Task: estimate the r2SCAN+D3(BJ) result for a neutral gallium vacancy defect (site 3 of 6) in Ga6P3As2Sb (Pm) (calculated in a cell of 24 atoms).
Answer: calculated E_gap (HOMO-LUMO) 0.000 eV

Task: estimate the WC result for a neutral La vacancy in LaPd6In (P4/mmm) (32-atom cell).
Answer: calculated E_gap (HOMO-LUMO) 0.000 eV

Task: estimate the DFT-HSE06 result for VCo3Se4 (P-43m).
Answer: calculated E_gap (HOMO-LUMO) 0.056 eV

Q: What does DFT (LDA) give for a neutral S interstitial in Cd5HgS3Se3 (Cm) (36-atom cell)?
A: The calculated E_gap (HOMO-LUMO) is 0.081 eV.

Q: What does PBEsol+U give for VNb4Ta2N7 (P-6m2)?
A: The calculated E_gap (HOMO-LUMO) is 0.000 eV.

Task: estimate the DFT-r2SCAN result for tellurium on the antimony site (next to 4 Ga) in AlGa5As4Sb2 (P3m1) (1 out of 8).
Answer: calculated E_gap (HOMO-LUMO) 0.000 eV

Q: What does r2SCAN+D3(BJ) give for Zr substituting for Ca (10-fold site) in Ca3SiO (Imma) (1 in 18) (remark: doubtful: the moment doesn't fit the electron count, so bands are partly filled on this k-mesh)?
A: The calculated E_gap (HOMO-LUMO) is 0.000 eV.

Task: estimate the DFT-HSE06 result for Sn substituting for Te in Cu2CdGeTe4 (I-42m) (1 in 16).
Answer: calculated E_gap (HOMO-LUMO) 0.000 eV

Q: What does DFT-r2SCAN give for neutral antisite phosphorus on the gallium sublattice (site 7 of 7) in Ga7P2As4Sb (Cm) (calculated in a cell of 42 atoms)?
A: The calculated E_gap (HOMO-LUMO) is 0.062 eV.

Q: What does SCAN0 give for magnesium on the titanium site in LN-type TiZnO3 (doped with 12.5% magnesium) (remark: doubtful: the k-mesh, or the interpolation on it, may be too coarse)?
A: The calculated E_gap (HOMO-LUMO) is 0.000 eV.

Q: What does optB88-vdW give for germanium on the indium site in ordered In0.5Al0.5Bi (I-42d) (1 out of 8)?
A: The calculated E_gap (HOMO-LUMO) is 0.000 eV.

Q: What does sX-LDA give for a neutral H interstitial in Ga6AlBAs8 (Pm) (32-atom cell) (remark: doubtful: a missing or small moment may come from starting with too little spin, or none)?
A: The calculated E_gap (HOMO-LUMO) is 0.000 eV, the net μ_spin per cell is 0.000 Bohr magnetons and the largest local spin magnetic moment μ_spin is 0.000 Bohr magnetons.

Q: What does DFT-HSE06 give for silicon on the aluminum site (site 2 of 2) in ordered In0.6Al0.4Sb (R3m) (1 out of 8)?
A: The calculated E_gap (HOMO-LUMO) is 0.000 eV.

Task: estimate the SCAN+rVV10 result for nickel on the silver site in InAgSe2 (R-3m) (1 out of 7) (remark: doubtful: the moment doesn't fit the electron count, so bands are partly filled on this k-mesh).
Answer: calculated E_gap (HOMO-LUMO) 0.000 eV

Task: estimate the DFT-r2SCAN result for zinc on the indium site (site 4 of 5) in AlIn5As3Sb3 (Pm) (1 out of 10).
Answer: calculated E_gap (HOMO-LUMO) 0.000 eV

Task: estimate the DFT-HSE06 result for Sn2Si5CGe6 (P1).
Answer: calculated E_gap (HOMO-LUMO) 0.035 eV

Q: What does DFT-PBEsol give for neutral antisite bromine on the germanium sublattice in Cs2GeBr6 (Fm-3m) (calculated in a cell of 36 atoms)?
A: The calculated E_gap (HOMO-LUMO) is 0.160 eV.

Task: estimate the BLYP result for Al4NP3 (Amm2).
Answer: calculated E_gap (HOMO-LUMO) 0.024 eV

Q: What does DFT-HSE06 give for antimony on the tellurium site (site 5 of 5) in ordered ZnSe0.375Te0.625 (P3m1) (1 out of 15)?
A: The calculated E_gap (HOMO-LUMO) is 0.000 eV.

Q: What does r2SCAN+rVV10 give for Sn substituting for Cu in stannite Cu2ZnGeSe4 (I-42m) (1 in 8)?
A: The calculated E_gap (HOMO-LUMO) is 0.000 eV.

Task: estimate the DFT-HSE06 result for a neutral chlorine vacancy defect in Cs2BrClF2 (I4mm) (calculated in a cell of 30 atoms).
Answer: calculated E_gap (HOMO-LUMO) 2.678 eV, net μ_spin per cell 1 Bohr magnetons and largest local spin magnetic moment μ_spin 0.520 Bohr magnetons

Task: estimate the HSE06+D3(BJ) result for iodine on the sulfur site (site 1 of 3) in MoSTe (P3m1) (1 out of 12).
Answer: calculated E_gap (HOMO-LUMO) 0.000 eV

Q: What does optB88-vdW give for Hg2Sb2O7 (Fd-3m)?
A: The calculated E_gap (HOMO-LUMO) is 0.000 eV.

Task: estimate the DFT-PBEsol result for arsenic on the silicon site in PtZrSi (Pnma) (1 out of 8).
Answer: calculated E_gap (HOMO-LUMO) 0.000 eV